First-principles data

Task: estimate the r2SCAN result for Sr2Mg4InGe3 [P-4m2].
Answer: resistivity times mean free path along worst axis 349 ×10⁻¹⁶ Ω m²

Q: What does r2SCAN give for NaSrLaF6 [P3]?
A: The energy above hull is 0.0 meV/atom, the cohesive energy is 5.43 eV/atom and the density is 4.75 g/cm³.

Q: What does r2SCAN give for SrPt2Zn2 [P4/nmm]?
A: The calculated band gap with spin-orbit coupling is 0.00 eV.

Task: estimate the r2SCAN+rVV10 result for RbHgPaCl6 [P-31c].
Answer: volume 36.2 Å³ per atom

Task: estimate the r2SCAN result for RuCuP [Pmn21].
Answer: mean Bader charge (Ru) 0.02 e, mean Bader charge (Cu) 0.30 e and mean Bader charge (P) -0.32 e

Task: estimate the r2SCAN result for ScZr4In5 [P4/mmm].
Answer: nearest neighbours (Zr–In) 3.13 Å and nearest neighbours (Sc–In) 3.14 Å

Q: What does r2SCAN give for LaCo3Sn2 [P63/mmc]?
A: The magnetic moment is 0.00 μB per atom.

Q: What does r2SCAN+U give for Sr2ScWO6 [P21/c]?
A: The electron mass (along b) is 0.53 m_e, the electron mass (at 2° from a) is 0.71 m_e and the electron mass (at 2° from the normal to the ab plane) is 13 m_e.

Task: estimate the r2SCAN result for KNaCu2Se2 [P-3m1].
Answer: electron mass (in the ab plane) 0.094 m_e and electron mass (along c) 0.43 m_e

Q: What does r2SCAN give for PrIr2B2 [Fddd]?
A: The shear modulus is 59.1 GPa, the Young's modulus is 162 GPa, the Poisson ratio is 0.37, the density is 12 g/cm³, the hydrostatic bulk modulus is 202 GPa and the universal anisotropy index is 1.5.

Q: What does r2SCAN+rVV10 give for the 237Np Mössbauer spectrum of Cs3Tl2NpSe6 [C2/m]?
A: The isomer shift against NpAl2 (Np) is -3 mm/s.

Q: What does r2SCAN give for NbSiAs [P4/nmm]?
A: The mean Bader charge (Nb) is 1.16 e, the mean Bader charge (Si) is -0.40 e and the mean Bader charge (As) is -0.77 e.

Q: What does r2SCAN give for NaSrScF6 [P-31c]?
A: The field gradient Vzz (F) is 2.61 ×10²¹ V/m² and the field gradient's asymmetry (F) is 0.62.

Task: estimate the r2SCAN result for Mg2In3CrS8 [R-3m].
Answer: band centre from the valence band top (filled shells, S 3p) -2.07 eV

Task: estimate the r2SCAN result for KRhHF6 [P1].
Answer: electrons per atom (filled shells, F 2p) 5.5 and band centre from the valence band top (filled shells, F 2p) -3.88 eV

Q: What does r2SCAN give for YCoIn4 [Cmcm]?
A: The field gradient Vzz (Y) is 5.12 ×10²¹ V/m², the field gradient's asymmetry (Y) is 0.12, the field gradient Vzz (Co) is -1.24 ×10²¹ V/m², the field gradient's asymmetry (Co) is 0.64, the quadrupole coupling size (Co) is 12.5 MHz and the highest NQR line (Co) is 2.57 MHz.